DFT results

A neutral I vacancy (site 2 of 2) in CuGaCl2I2 (P1) (36-atom cell, from the pure elements) was studied in HSE06 (remark: doubtful: it includes the strain energy of another functional's geometry), where its ΔEf equals 2.2 eV. A neutral Ga vacancy (site 1 of 3) in Ba2PdZn3Ga4 (P-4m2) (30-atom cell, from the pure elements) was studied in SevenNet-l3i5 (machine-learned potential), where its ΔEf equals 0.9 eV. Within rVV10, a neutral S-on-Ti antisite (next to 6 S) in Ti2Pt3S5Se5 (P3m1) (45-atom cell, from the pure elements) is found to have a ΔEf of 4.9 eV. Within PET-OMat-S (machine-learned potential), a neutral Te-on-Nb antisite in 2H-NbTe2 (P63/mmc) (24-atom cell, Te-rich) (remark: doubtful: it includes the strain energy of another functional's geometry) is found to have a ΔEf of 1.3 eV. Within N12, a neutral Sb vacancy defect (next to 8 Ti and 2 V) in Ti10VSb5 (C2) (32-atom supercell, referenced to the pure elements) (remark: doubtful: it includes the strain energy of another functional's geometry) is found to have a ΔEf of 4.4 eV. A neutral I vacancy defect (1-fold site) in MnI4 (P-1) (30-atom cell, Mn-rich growth conditions) was studied in SOGGA11 (remark: doubtful: it includes the strain energy of another functional's geometry), where its ΔEf equals -1.3 eV. A neutral Cs vacancy (10-fold site) in Cs3CdBr5 (I4/mcm) (36-atom cell, from the pure elements) was studied in LDA (remark: doubtful: it includes the strain energy of another functional's geometry), where its ΔEf equals 4.8 eV. Within r2SCAN+rVV10, a neutral Cr vacancy (site 4 of 4) in KCr3S5 (C2/m) (36-atom cell, from the pure elements) (remark: not the ground state) is found to have a ΔEf of 4.5 eV. Within MACE-MPA-0 (machine-learned potential), a neutral Tb vacancy defect in RbTbS2 (R-3m) (28-atom supercell, referenced to the pure elements) is found to have a ΔEf of 9.1 eV. Within SG4, a neutral As vacancy defect in Ti2NAs (R3m) (28-atom supercell, referenced to the pure elements) (remark: doubtful: it includes the strain energy of another functional's geometry) is found to have a ΔEf of 2.5 eV. Within r²SCAN, neutral Co on the Y site in LaYCo2 (Amm2) (28-atom supercell, referenced to the pure elements) (remark: doubtful) is found to have a ΔEf of -0.4 eV. Within MACE-MPA-0 (machine-learned potential), neutral P on the As site (next to 3 Ga and 1 In) in In3Ga2P2As3 (Cm) (30-atom supercell, referenced to the pure elements) is found to have a ΔEf of 0.0 eV. Neutral Sb on the As site (site 3 of 4) in Al3As2Sb (Pm) (48-atom supercell, referenced to the pure elements) was studied in r2SCAN+D4 (remark: doubtful: it includes the strain energy of another functional's geometry), where its ΔEf equals 0.7 eV. A neutral Rh vacancy defect (5-fold site) in Rh4NiSi2 (R-3m) (28-atom supercell, referenced to the pure elements) was studied in HSE06 (remark: doubtful: it includes the strain energy of another functional's geometry), where its ΔEf equals 0.8 eV. A neutral Co vacancy defect in CoNi3Cu4 (Cmm2) (32-atom supercell, referenced to the pure elements) was studied in PET-OMat-S (machine-learned potential), where its ΔEf equals 0.9 eV. A neutral Sn self-interstitial in Mg4SnSiO8 (P3m1) (42-atom supercell, referenced to the pure elements) was studied in AM05 (remark: doubtful: it includes the strain energy of another functional's geometry), where its ΔEf equals 3.3 eV. Neutral Mg on the Ru site in MgNbRuAl (F-43m) (32-atom supercell, referenced to the pure elements) was studied in GGA-PBEsol, where its ΔEf equals 4.3 eV. A neutral interstitial C atom in TiMnPd14 (P4/mmm) (32-atom supercell, referenced to the pure elements) was studied in MACE-MPA-0 (machine-learned potential), where its ΔEf equals 0.4 eV. Within r2SCAN+D3(BJ), a neutral As vacancy defect (8-fold site) in tantalum diarsenide (C2/m) (36-atom cell, Ta-rich growth conditions) is found to have a ΔEf of 2.5 eV. A neutral interstitial H atom in Ti2RuZn (P4/mmm) (32-atom supercell, referenced to the pure elements) was studied in PET-MAD-S 1.6 (machine-learned potential), where its ΔEf equals 0.1 eV. A neutral Zr vacancy (8-fold site) in Zr5Ge3O (P63/mcm) (36-atom cell, from the pure elements) was studied in GGA-PBEsol, where its ΔEf equals 2.7 eV. Within r²SCAN, a neutral P vacancy defect in a sheet of ZrP2O6F2 (33-atom supercell, referenced to the pure elements) is found to have a ΔEf of 13.4 eV. Within r²SCAN, a neutral Pb vacancy defect in RbPbAs (P63mc) (24-atom supercell, referenced to the pure elements) is found to have a ΔEf of 2.5 eV. A neutral N vacancy defect (next to 1 Ge and 3 Si) in SnGe2Si3N8 (Imm2) (28-atom supercell, referenced to the pure elements) was studied in r2SCAN+rVV10 (remark: doubtful: it includes the strain energy of another functional's geometry), where its ΔEf equals 4.6 eV. Within r²SCAN, a neutral B vacancy defect in SrIr2B2 (Fddd) (30-atom supercell, referenced to the pure elements) is found to have a ΔEf of 2.6 eV. Within r2SCAN+SOC, neutral Ge on the Ga site in V5GaGe2 (C2/c) (32-atom supercell, referenced to the pure elements) (remark: doubtful: it includes the strain energy of another functional's geometry) is found to have a ΔEf of -0.3 eV. Within GGA-PBEsol, a neutral As vacancy in Y3AsTe2 (P-3m1) (54-atom cell, from the pure elements) is found to have a ΔEf of 3.9 eV. Neutral Lu on the La site (site 2 of 2) in La2YLuO6 (R3) (30-atom supercell, referenced to the pure elements) was studied in HSE06, where its ΔEf equals -0.3 eV. A neutral Ta self-interstitial in TaWMoP3 (Pmm2) (48-atom supercell, referenced to the pure elements) was studied in r²SCAN, where its ΔEf equals 6.9 eV. Neutral Mo on the W site (next to 4 Mo and 4 W) in TaW2Mo (F-43m) (32-atom supercell, referenced to the pure elements) was studied in GGA-PBEsol, where its ΔEf equals 0.1 eV. Neutral Ge on the Ga site (site 3 of 3) in Sr2Zn3Ga4Ge (P-4m2) (30-atom supercell, referenced to the pure elements) was studied in GGA-PBEsol, where its ΔEf equals 0.1 eV. Within GGA-PBEsol, neutral As on the P site in Al2PAs (P-4m2) (32-atom supercell, referenced to the pure elements) is found to have a ΔEf of 0.3 eV.